monolayer CuLaP<sub>2</sub>S<sub>6</sub> in the CuInP<sub>2</sub>S<sub>6</sub> structure, relaxed from a polar start, dipole down; r²SCAN+rVV10 (remark: this method missed its lab check; another form is lower than the polar one); upward off-centering of the mobile cation from the layer center: 1.309 angstrom
monolayer CuSbP<sub>2</sub>Se<sub>6</sub> in the CuInP<sub>2</sub>S<sub>6</sub> structure, P↑, relaxed from a polar initial configuration; DFT-LDA (remark: the same calculation in r2SCAN+rVV10 missed its lab check; another form is lower than the polar one); upward off-centering of the mobile cation from the layer center: 1.214 angstrom